Formula  System  Method  Remark  Result
amorphous Ta50Si20N30 (a-Ta50Si20N30)  spin polarization off, neighbour list from summed covalent radii with a 0.45 Å margin  r2SCAN  a learned potential made the glass  average number of Si atoms in the first coordination shell of Ta 2.76; average Ta–Ta coordination number 9.15
gas-phase dissociative electron attachment e⁻ + (SiH2O)3 → H5O3Si3 (SMILES O1[SiH]O[SiH2]O[SiH2]1) + H⁻  parent molecule: cyclotrisiloxane  r2SCAN-D4//ωB97X-D3(BJ)  not checked against measurements  0 K thermochemical threshold energy 3.13 eV
gas-phase reaction SiF3(NEt2) → SiF3 + NEt2  -  a collision-limit estimate on CCSD(T)//PBE0-D3(BJ)  not checked against measurements  log10 of the upper-bound first-order rate constant (s⁻¹) in the high-pressure limit at 200 °C -29.6; log10 of the upper-bound first-order rate constant (s⁻¹) in the high-pressure limit at 300 °C -21.1; log10 of the upper-bound first-order rate constant (s⁻¹) in the high-pressure limit at 400 °C -15.1
an O vacancy in amorphous In-Ga-Zn oxide (In:Ga:Zn = 1:4:1)  174-atom sample no. 3, Fermi level at the conduction band minimum, against ½O2  HSE06  a learned potential made the glass; not checked against measurements  sum of the lowest formation energy and the long-range migration barrier, charge +2 4.41 eV
reaction Ru(acac)2(CO)2* + O* → Ru(acac)(CO)2* + CH3C(O)2CHC(CH3)O* on Ru(0001)  acac: acetylacetonate  harmonic transition-state theory on r2SCAN+rVV10//rev-vdW-DF2  the same calculation in rev-vdW-DF2 missed its lab check on barriers; only an estimate, as no saddle converged  log10 of the forward reaction rate per site in s⁻¹ at unit coverages and 200 °C 0.4; log10 of the forward reaction rate per site in s⁻¹ at unit coverages and 300 °C 2.8; log10 of the forward reaction rate per site in s⁻¹ at unit coverages and 400 °C 4.4; common logarithm of the rate constant of the back reaction in s⁻¹ per site, at 300 °C and unit coverages 0.2
SiCl2N(CH3)2(ads) → N(CH3)2(ads) + SiCl2(ads) on NiSi2(111) with Si termination  -  harmonic transition-state theory on r2SCAN+rVV10//rev-vdW-DF2  the same calculation in rev-vdW-DF2 missed its lab check on barriers  log10(k1/s⁻¹), forward step, T = 200 °C 6.3; log10(k1/s⁻¹), forward step, T = 300 °C 7.2; log10(k1/s⁻¹), forward step, T = 400 °C 7.8; common logarithm of the rate constant of the back reaction in s⁻¹ per site, at 300 °C and unit coverages 8.6
the gas-phase ion-pair formation e⁻ + CBrI2 → CI2⁺ + Br⁻ + e⁻  -  PBE0-D3(BJ)//ωB97X-D3(BJ)  not checked against measurements  0 K thermochemical threshold energy 7.41 eV
GaMe3 adsorbed on Si0.5Ge0.5(100)-(2×1), with one Cl on each dimer atom  coverage 0.82 per nm², reacted: split into GaC2H6Cl (with Cl from the surface, on Cl) and CH3 (on Ge), 1 Ga-C bond opened  rev-vdW-DF2//r2SCAN+rVV10  not checked against measurements; one random arrangement of the alloy; other products may be lower  ΔE_ads, reactive, from the gas phase (exothermic < 0) -1.19 eV
amorphous ternary oxide containing indium and gallium in a mole ratio of 3 to 1  O atom (bonded to 2 In and 1 Ga at 1.93 to 2.18 Å), pristine structure from quench run 4  r2SCAN  such values missed their lab check; a learned potential made the glass  ¹⁷O NMR quadrupolar coupling parameter C_Q 3.66 MHz; quadrupolar asymmetry parameter ηQ 0.34
gaseous BCl3  name: boron trichloride  ωB97X-D3(BJ)  -  r(B-Cl) (center to ligand) 1.739 Å; Cl–B–Cl angle 120 deg
cleavage of the HfI–I bond in gas-phase HfI2  -  PBE0-D3(BJ)//ωB97X-D3(BJ)  not checked against measurements; includes a large, rough spin-orbit shift  bond strength (BDE, 0 K) 3.87 eV
*Mo(NH)Cl2 + *H → *Mo(NH)Cl + *HCl over Mo/N-terminated β-phase Mo2N(001)  -  r2SCAN+rVV10//rev-vdW-DF2  the same calculation in rev-vdW-DF2 missed its lab check; the saddle is only one stage's, and another may be higher; DFT didn't follow the whole path  activation barrier from reactants adsorbed at infinite separation 2.52 eV
F on O's site in amorphous In-Ga-Zn oxide (In:Ga:Zn = 10:1:1)  at an O site originally bonded to In at 2.07 Å, In at 2.10 Å, In at 2.16 Å  r2SCAN  a learned potential made the glass; not checked against measurements; one site in one model  reaction energy Er for occupying the vacant O site from ½F2 (charge state going from 0 to +1, electron chemical potential at the CBM, negative if downhill) -5.23 eV; reaction energy Er for occupying the vacant O site from ½F2 (charge state going from +2 to +1, electron chemical potential at the CBM, negative if downhill) -4.26 eV
Al(C2H5)2Cl* → Al(C2H5)Cl* + C2H5* on Al/Sc-terminated Al3Sc(111)  -  rev-vdW-DF2  this method puts whole depositions too far uphill  ΔEr (each adsorbed species calculated separately) -0.10 eV
GaN (wurtzite), In content 16.7% of cation sites  fully relaxed, single Ga40In8N48 SQS, single domain  PBEsol  not checked against measurements  stiffness coefficient C11 314 GPa; stiffness coefficient C12 124 GPa; stiffness coefficient C13 94 GPa; stiffness coefficient C33 344 GPa; stiffness coefficient C44 82 GPa
o-HfO2 (Pca2₁, polar) with 4.69% of O sites vacant and uncompensated  unstressed, Hf32O61 simulation cell, polarization switching of 32 f.u. along the lowest unconstrained path identified  HSE06 on r2SCAN+rVV10 geometries  the saddle is unconfirmed  calculated band gap (at the transition state) 1.98 eV